[DFT (LDA)] ZrSe2 (zirconium(IV) selenide) [P-3m1], Sb_Se, biaxial ε∥ = +0.75% on (0001), doping level 1/18 (remark: doubtful): net spin magnetisation per cell = 0.000 Bohr magnetons, highest spin magnetic moment among all atomic sites = 0.000 Bohr magnetons
[PET-OMat-S (machine-learned potential)] TaTi3Si4 [Pmmm], neutral Ta vacancy, 32-atom cell, from the pure elements: formation energy E_f = 1.5 eV